formula & system & functional & remark & result \\
\hline
Si vacancy near the interface of SiO2 on 4H-SiC(11-20) & 5.3 Å into the 4H-SiC from interface 2, at a site bonded to 4 C & HSE06 hybrid DFT & one site in one model & net spin moment, q = -4 0.00 μ_B; R$_{min}$(C-C) across the vacancy (charge -4) 3.31 Å \\
O vacancy near the amorphous SiO$_2$/amorphous InGaZnO$_4$ interface & 1.6 Å into the amorphous SiO2 from interface 1, at a site bonded to 2 Si + 1 Zn & HSE06 hybrid DFT & one site in one model & net spin moment, q = +1 1 μ_B; smallest Si-Zn spacing across the vacancy for defect charge +1 2.99 Å; maximum on-site spin moment from Hirshfeld partitioning, on Si, charge state +1 0.33 μ_B \\
Si dangling bond (backed by two O and one Si) with added Cl near the interface of SiO2 on Si(110) & 1.4 Å into the amorphous SiO2 from interface 1 & HSE06 hybrid DFT & one site in one model & net spin moment, q = 0 0.00 μ_B; shortest interatomic distance from the Cl atom to a bonded neighbour, Si, charge state 0 2.032 Å; q$_{IAO}$(Cl), charge state 0 -0.28 e \\